{"compound": "amorphous HfO₂ surface with an OH density of 6.7 nm⁻²", "system": "reaction O-H* + HfCl4 → O-HfCl3* + HCl at a full inhibitor layer of aniline (bound by aniline + OH* → C6H6N* + H2O; 4.2 per nm²), less one molecule per cell,, 1.19 nm² cell, gas at 10 Pa", "method": "transition-state theory on optB88-vdW//r2SCAN+rVV10", "remark": "not checked against measurements; from a constrained structure, not a true saddle; one patch of a glass that a learned potential made; the top may be a constrained point on the way into the layer; with estimated vibrations", "base-10 logarithm of the per-site net rate in s⁻¹ at 150 °C, assuming no competing reactions": 4.1, "base-10 logarithm of the per-site net rate in s⁻¹ at 250 °C, assuming no competing reactions": 3.7, "base-10 logarithm of the per-site net rate in s⁻¹ at 350 °C, assuming no competing reactions": 3.1}
{"compound": "TiN (100), bare", "system": "reaction [C2H5S]* + MoCl5 → Cl* + [C2H5S]MoCl4* at a full inhibitor layer of diethyl disulfide (bound by Et2S2 → 2 C2H5S*; 2.8 per nm²), 1.78 nm² cell, gas at 10 Pa", "method": "transition-state theory on rev-vdW-DF2//r2SCAN+rVV10", "remark": "not checked against measurements; from a constrained structure, not a true saddle; its electronic state is in doubt; the adsorbed precursor is ionized, so this holds only at about one per cell; the product can fall back, so it assumes a further step that takes 1 s; the top may be a constrained point on the way into the layer; with estimated vibrations", "base-10 logarithm of the per-site net rate in s⁻¹ at 250 °C, assuming no competing reactions": -8.6, "base-10 logarithm of the per-site net rate in s⁻¹ at 400 °C, assuming no competing reactions": -10.1, "base-10 logarithm of the per-site net rate in s⁻¹ at 550 °C, assuming no competing reactions": -10.9}
{"compound": "(101) surface of α-cristobalite SiO₂ with 4.9 single Si-OH groups per nm²", "system": "tricarbonyl(trimethylenemethane)ruthenium adsorbed, 1.63 nm² cell", "method": "rev-vdW-DF2//r2SCAN+rVV10", "remark": "not checked against measurements", "molecular ΔE_ads (negative for binding) [eV]": -0.50}
{"compound": "bare Ru(0001) slab", "system": "reaction Ru(acac)3 → C15H20O6Ru* + H* (by C-H scission; Ru(acac)3 = tris(acetylacetonato)ruthenium) at a full inhibitor layer of bis(dimethylamino)dimethylsilane (bound by SiMe2(NMe2)2 → SiC6H17N2* + ½ H2; 1.9 per nm²), less one molecule per cell,, 1.57 nm² cell, gas at 10 Pa", "method": "transition-state theory on r2SCAN+rVV10", "remark": "not checked against measurements; from a constrained structure, not a true saddle; the top may be a constrained point on the way into the layer; with estimated vibrations", "activation energy for reaction out of the adsorbed state from the Arrhenius equation at 250 °C [eV]": 0.84, "log10 of the first-order pre-exponential factor for reaction of the adsorbed species in s⁻¹ at 250 °C": 12.1, "log10 of the surface reaction rate constant relative to the adsorbed state, k in s⁻¹, T = 250 °C": 4.0, "log10 of the reverse rate constant in s⁻¹ at 250 °C": -5.3, "log10 of the reactive sticking coefficient at 250 °C": -3.8}
{"compound": "bare Cu(111) slab", "system": "tetrakis(dimethylamido)hafnium adsorbed on a full inhibitor layer of 1,3-diisopropylimidazol-2-ylidene (bound by IiPr → IiPr*; 1.3 per nm²), less one molecule per cell,, 1.48 nm² cell", "method": "optB88-vdW//r2SCAN+rVV10", "remark": "not checked against measurements", "molecular ΔE_ads (negative for binding) [eV]": -1.35}
{"compound": "bare W(110)", "system": "reaction [C11H26NSi]* + Hf(NMe2)4 → NMe2* + [C11H26NSi]Hf(NMe2)3* (Hf(NMe2)4 = tetrakis(dimethylamido)hafnium) at a full inhibitor layer of (dimethylamino)dimethyl(octyl)silane (bound by SiMe2(nOct)(NMe2) → SiC11H26N* + CH3*; 1.3 per nm²), 1.48 nm² cell", "method": "rev-vdW-DF2//r2SCAN+rVV10", "remark": "not checked against measurements; from a constrained structure, not a true saddle", "transition-state energy referenced to the reactants at infinite separation [eV]": 2.15}